Within r²SCAN+SOC, the (110) cubic GeHfRu2 surface (Fm-3m, cubic) (4.4-Å-thick slab) is found to have a density of states N(E) averaged over approximately EF ± 0.2 eV of 0.649 states/eV per atom.
A two-dimensional structure of orthorhombic MoSeTe (Imm2, orthorhombic) (2L) was studied in r²SCAN+rVV10, where its EA equals 4.0 eV.
Within PBE0@PBE, the (001) tetragonal GeO4Si surface (P-421m, tetragonal) (5.6-Å-thick slab) is found to have a computed smallest direct gap of 5.980 eV.
tetragonal As2BaFeRh (I-4m2, tetragonal) was studied in r²SCAN+rVV10, where its ΔHf equals -0.7 eV atom⁻¹.
the (001) monoclinic Ge2NiZr2 surface (C2/m, monoclinic) (8.5-Å-thick slab) was studied in r²SCAN+rVV10, where its surface formation energy equals 2.0 J/m².
Neutral P on the S site (site 1 of 3) in γ-Li3PS4 (cell size N_atoms = 32) was studied in r2SCAN, where its total spin moment ms of the cell equals 1 Bohr magnetons and its maximum local spin moment equals 0.375 Bohr magnetons.
Within r2SCAN, the (100) surface of MgGa2SiAs4 (I-42m) (14.4 Å film) is found to have a surface formation energy of 1.3 J/m².
Within PBEsol, the neutral Ca vacancy in monoclinic CaMoO5Si (C2/c, monoclinic) (32-atom supercell, elemental reference states) is found to have a formation energy E_f of 4.3 eV.
Within r2SCAN, Rb-site Sr in cubic F6InLiRb2 (Fm-3m, cubic) (1/8 substitution) is found to have a cell parameter a of 8.383 Å, an avg. dopant–NN distance (12 neighbors) of 2.786 Å and a lattice volume change on a per-atom basis of 0.074 %.
cubic Co4Hf4In3Ir4Zn (P-43m, cubic) was studied in PET-OMat-S (machine-learned potential), where its G_VRH equals 58.25 GPa, its modulus of elasticity (Hill average) equals 156.9 GPa, its frequency of the highest optical mode at Γ in the computed cell equals 201.0 1/cm, its alloy formation enthalpy from the F-43m parent compounds HfIrCoIn and HfIrCoZn equals 5.820 meV atom⁻¹, its Poisson's ratio (Hill) equals 0.347 and its aggregate compressional wave velocity VP equals 4.249 km s⁻¹.
the (110) tetragonal CoNi4Rh4 surface (I4/mmm, tetragonal) (10.8-Å-thick slab) was studied in TM, where its work function Φ equals 5.0 eV.
the (10-10) hexagonal BiCu3Sn2 surface (P63/mmc, hexagonal) (10.9-Å-thick slab) was studied in r²SCAN+SOC (remark: doubtful), where its density of states N(E) averaged over approximately EF ± 0.2 eV equals 0.359 states/eV per atom.
O-site Cl in tetragonal Br4MoO (I4, tetragonal) (1/5 substitution) was studied in LDA (remark: doubtful), where its total spin moment ms of the cell equals 0.225 Bohr magnetons and its maximum local spin moment equals 0.036 Bohr magnetons.
Within r2SCAN, the (10-10) surface of K4ZnSb2 (R-3m) (5.1 Å film) is found to have a surface formation energy of 0.3 J/m².
Within r2SCAN, cubic CuGaHfSc (F-43m, cubic) is found to have a cell parameter a of 6.552 Å, a mass density of 8.423 g/cm³, an average nearest-neighbour interatomic distance of 2.837 Å and a shortest interatomic contact of 2.837 Å.
Within r2SCAN, Ca2Cu3O5 (Cmmm) is found to have a cell parameter a of 3.856 Å, a b-axis lattice constant of 19.05 Å, a c of 3.191 Å, a mass density of 4.970 g/cm³, an average nearest-neighbour interatomic distance of 2.016 Å and a shortest interatomic contact of 1.878 Å.